Computed values

alpha-TiNI in Pmmn (at 600 K) was studied in r²SCAN+rVV10, where its phonon frequency at 50% of cumulative κ_lat (grain size 100 nm) equals 89 cm^-1 and its phonon frequency at 90% of cumulative κ_lat (grain size 100 nm) equals 518 cm^-1.
Zn2GaSbO6 in R3, rhombohedral (temperature: 300 K) was studied in DFT (r2SCAN), where its phonon frequency at 50% of cumulative κ_lat (grain size 100 nm) equals 86 cm^-1 and its phonon frequency at 90% of cumulative κ_lat (grain size 100 nm) equals 250 cm^-1.